crystal; symmetry; case; functional; mean atomic volume [Å³/atom]
Sc₃Ni₂Zn intermetallic; P4/mmm; -1.2% isotropic strain within the (100) plane; PBEsol; 15.9